{"compound": "LaMg4Sr", "space_group": "#216", "system": "neutral oxygen in an interstitial position, 24 atoms per supercell", "method": "PBEsol", "D(E) averaged from about 0.4 eV below to about 0.4 eV above EF [states/eV per atom]": 0.791}
{"compound": "Ga2Zr2La", "space_group": "#139", "system": "neutral lanthanum self-interstitial, 25 atoms per supercell", "method": "HSE06", "D(E) averaged from about 0.4 eV below to about 0.4 eV above EF [states/eV per atom]": 0.729}
{"compound": "CdAl11Ni4Pt6Co2", "space_group": "#8", "method": "PBEsol", "remark": "not the ground state", "D(E) averaged from about 0.4 eV below to about 0.4 eV above EF [states/eV per atom]": 0.438, "spin polarisation in the vicinity of the Fermi level [%]": -9.46, "maximum local spin moment [μ_B]": 0.833}
{"compound": "Sc5Sb4Se", "space_group": "I4/m", "method": "r²SCAN", "D(E) averaged from about 0.4 eV below to about 0.4 eV above EF [states/eV per atom]": 0.325}
{"compound": "In2PdRh3Y2", "space_group": "#156", "system": "neutral yttrium-on-indium antisite defect (next to 6 Rh), 32 atoms per supercell", "method": "r²SCAN", "D(E) averaged from about 0.4 eV below to about 0.4 eV above EF [states/eV per atom]": 0.577}
{"compound": "MgLa2Ni3Sb4", "space_group": "P-4m2", "method": "HSE06", "D(E) averaged from about 0.4 eV below to about 0.4 eV above EF [states/eV per atom]": 0.270}
{"compound": "Zr2NbSe6", "system": "I substituting for Se (next to 1 Nb and 2 Zr) in a sheet, 1 in 18", "method": "MS0", "remark": "doubtful: the cells may differ in a second way, such as a distortion that only some of them made, so their differences needn't come from the stated change", "D(E) averaged from about 0.4 eV below to about 0.4 eV above EF [states/eV per atom]": 0.416}
{"compound": "Hf4In2ScN7", "space_group": "#12", "system": "aluminum incorporated on the indium sublattice, site fraction 1/4", "method": "r²SCAN", "D(E) averaged from about 0.4 eV below to about 0.4 eV above EF [states/eV per atom]": 0.158}
{"compound": "MoW2TaS8", "space_group": "#8", "system": "phosphorus incorporated on the sulfur sublattice (site 1 of 8), site fraction 1/32", "method": "LDA", "D(E) averaged from about 0.4 eV below to about 0.4 eV above EF [states/eV per atom]": 0.329}
{"compound": "SnMoTi", "space_group": "#139", "method": "LAK", "D(E) averaged from about 0.4 eV below to about 0.4 eV above EF [states/eV per atom]": 0.716}
{"compound": "Co4Hf3Ge2Si2", "space_group": "#12", "system": "yttrium incorporated on the hafnium sublattice (6-fold site), site fraction 1/9", "method": "LDA (VWN)", "D(E) averaged from about 0.4 eV below to about 0.4 eV above EF [states/eV per atom]": 0.663}
{"compound": "CoZr2", "space_group": "#140", "method": "r²SCAN+rVV10", "D(E) averaged from about 0.4 eV below to about 0.4 eV above EF [states/eV per atom]": 1.021}
{"compound": "ScY12La3", "space_group": "#123", "method": "PBEsol", "D(E) averaged from about 0.4 eV below to about 0.4 eV above EF [states/eV per atom]": 1.567}
{"compound": "MnCr3Hf2", "space_group": "#166", "method": "r²SCAN-L", "D(E) averaged from about 0.4 eV below to about 0.4 eV above EF [states/eV per atom]": 0.816}
{"compound": "ordered Sn0.1875Si0.3125Ge0.5", "space_group": "#160", "method": "HSE12s", "D(E) averaged from about 0.4 eV below to about 0.4 eV above EF [states/eV per atom]": 0.025}
{"compound": "PtIrRuMo3", "space_group": "#38", "system": "neutral ruthenium-on-platinum antisite defect (site 1 of 2), 36 atoms per supercell", "method": "r²SCAN", "D(E) averaged from about 0.4 eV below to about 0.4 eV above EF [states/eV per atom]": 0.781}